Compound, Case, Theory, Remark, Result
Br-covered Si(001)-2×1, "reaction H2(g) + Br* → H* + HBr(g) (exchange with a surface group; the two bonds swap partners) at a surface Si atom, 2.36 nm² cell", r2SCAN+rVV10, -, "zero-point energy correction to the activation energy from the adsorbed state 0.05 eV; zero-point energy correction to the transition-state energy relative to the separated reactants 0.08 eV; ΔE_ZPE of adsorption, prior to reaction 0.03 eV; change in the reaction energy on including ZPE, for separated reactants going to separated products 0.07 eV"
noncrystalline SiO2 surface with 4.1 OH per 100 Å², "etch step (*O)3SiCl + Cl2(g) → (*O)2SiCl2 + *OCl (Cl2 breaking the Si-O back bond), Si site, reactant r(Si-O) = 1.61, 1.63, 1.64 Å and r(Si-Cl) = 2.01 Å, rupture of the 1.64 Å bond, A_cell = 1.45 nm²", r2SCAN+rVV10, "one patch of a glass that a learned potential made; one site of one small amorphous model; the surface is metastable, as it has a lower form", ZPE correction to the activation energy from the adsorbed state -0.02 eV; ZPE correction to the transition-state energy relative to the separated reactants -0.01 eV; ΔZPE_ads (before reaction) 0.01 eV; ZPE correction to ΔE_rxn (product relative to separated reactants) 0.00 eV
H-covered Si(001)-2×1, "reaction H* + H* → H2(g) (recombinative desorption) at facing atoms of two dimer rows (Ge-H and Ge-H), 2.36 nm² cell", r2SCAN+rVV10, -, ZPE correction to Ea -0.15 eV; zero-point vibrational energy (ZPVE) correction to the reaction energy for forming the separated products -0.14 eV
β-Si3N4(0001) with surface group densities of 6.0 nm⁻² for NH2 and 6.0 nm⁻² for NH, "etch step (*N)2(*NH)SnF + HF(g) → (*N)2SnF2···*NH2 (HF adding across the Sn-N back bond (to *NH); Sn in place of the reacting Si atom), A_cell = 1.50 nm²", r2SCAN+rVV10, the saddle may be that of another motion, ZPE correction to the activation energy from the adsorbed state 0.02 eV; ZPE correction to the transition-state energy relative to the separated reactants 0.06 eV